Compound  Symmetry  Functional  Remark  Energy of mixing from Sr6S5Se and Sr6Te5Se in the C2/m structure [meV/atom]
Sr6Te3S2Se  C2  LDA  doubtful: it includes the strain energy of another functional's geometry  36.30